Simulation summary

zinc-blende GaAs, defect pair of an oxygen substitutional on arsenic and a sulfur substitutional on arsenic, charge +1, spin 1/2, about Cs symmetry, nucleus: As with 4 Ga at 2.45 to 2.46 Å, 6.23 Å from the atom with the most spin, mean of 2 alike; PBEsol on HSE06 geometries (remark: this charge is never the stable one; the isotropic part lacks core polarization; in a test radical the isotropic part was over 25% off the all-electron value); isotropic ⁷⁵As hyperfine coupling a 42.1 MHz; axial ⁷⁵As hyperfine coupling b (A∥ = a + 2b) 6.14 MHz